1. bare β-Si$_{3}$N$_{4}$ (10-10) surface, surface N atom (bonded to 3 Si; 2.0 Å below the adsorbate-free surface's top heavy atom; one of 2 alike) beside intact adsorbed CO, coverage 0.76 per nm²: r2SCAN on r2SCAN+rVV10 geometries (remark: a bond of the surface opens) Bader charge of N (ground state) -2.31 e, Bader charge of N (with the core hole, counting its charge) -1.75 e